crystal & system & functional & remark & result \\
\hline
zincite (zinc monoxide) & vacancy-mediated Na diffusion on the Zn sublattice, path: the lowest for long-range travel within one plane, charge -3 & GGA-PBEsol & the pair may not be bound; a rival form or path lies close; not checked against measurements & migration volume (positive if pressure raises the barrier) -4.7 Å³; slope of the migration barrier with tensile biaxial strain in the (001) plane 66 meV/%; slope of the migration barrier with tensile strain under uniaxial stress along [100] (minimum over orientations) -28 meV/%; slope of the migration barrier with tensile strain under uniaxial stress along [100] (maximum over orientations) 74 meV/% \\
O dangling bond backed by one Hf near the amorphous HfO2/monolayer MoS2 interface & a-HfO2 side of interface 1, d = 2.0 Å & TASK & one site in one model; shallow levels aren't counted & stable charge with the Fermi level at the VBM of monolayer MoS2 1 e; stable charge with the Fermi level at the CBM of monolayer MoS2 -1 e \\
gas-phase reaction InMe2(OMe) → InHMe2 + HCHO & - & CCSD(T)//PBE0-D3(BJ) & not checked against measurements & reaction enthalpy at 298 K 127.6 kJ/mol \\
CH2NHC* dissociation to CHNHC* + H* at the (111) surface of nickel & - & r²SCAN+rVV10//rev-vdW-DF2 & not checked against measurements & reaction energy (each species adsorbed separately) 0.16 eV \\